Computed values

crystal; symmetry; method; net magnetization [μ_B/atom]
MgGeO3; R3c; r2SCAN meta-GGA; 0.00